DFT results

| Formula | Space group | System | Method | Cleavage energy Ecl [J m⁻²] |
|---|---|---|---|---|
| WSSe | R3m | nanosheet, 3 layers thick | PBE+D3(BJ) | 0.7 |
| SnSSe | P6₃mc | nanosheet, 4 layers thick | PET-MAD-S 1.6+D3(BJ) (machine-learned potential) | 0.3 |
| Hf₂TiS₃Se₃ | Cm | nanosheet, 2 layers thick | MACE-MPA-0+D3(BJ) (machine-learned potential) | 0.5 |
| Ge₅SiP₆ | Cm | nanosheet, 2 layers thick | PBE+D3(BJ) | 0.5 |